At the r2SCAN+rVV10 level, trigonal TlSnGaF6 in P3, No. 143 shows an electron effective mass of 0.73 m_e.
According to RPA@r2SCAN, Rh2CuSi in Fm-3m has a formation energy per atom of -0.54 eV per atom.
At the TASK level, tetragonal ordered CdSi0.5Ge0.5N2 in I-4, No. 82 shows a hole eff. mass (directional harmonic avg.) of 1.093 m_e.
According to HSE06, Mg2CdHgSe4 in Pm has a calculated direct band gap of 1.751 eV.